Q: What does HSE06 hybrid DFT give for CuAs2O6 (C2/c)?
A: The maximum absolute site-projected moment within Cu spheres is 0.80 Bohr magnetons.

Q: What does r2SCAN+rVV10 give for KNaPo5 (Cm)?
A: The K 3p electron count per atom (filled states) is 6.0, the mean energy of the filled potassium 3p states measured from the Fermi level is -14.54 eV, the Po 6p electron count per atom (filled states) is 4.3 and the mean energy of the filled polonium 6p states measured from the Fermi level is -2.45 eV.